{"compound": "missing O atom near the interface of amorphous Al2O3 with amorphous SiO2", "system": "2.6 Å into the amorphous Al2O3 from interface 1", "method": "HISS", "remark": "one site in one model; a metastable level in HSE06; the glass itself may hold the carrier; includes a wider rearrangement of the stack; the same calculation in HSE06 missed its lab check", "(0/-1) charge transition level above the VBM of amorphous Al2O3 [eV]": 6.35}